Calculated properties

With PBEsol, we obtain for Pt an elastic constant C44 of 77.01 GPa, a Poisson's ratio (Hill average) of 0.394, a longitudinal speed of sound in a polycrystal of 4.153 km/s, a transverse speed of sound in a polycrystal of 1.735 km/s and an elastic Debye temperature of 236.7 K. In experiments on it, the C44 is 76.5 GPa (fcc), the Poisson's ratio is 0.38 (fcc, commercial purity), the longitudinal speed of sound is 3.96 km/s (polycrystal, 293 K), the transverse speed of sound is 1730 m/s (293 K) and the Debye temperature is 225 K (average value).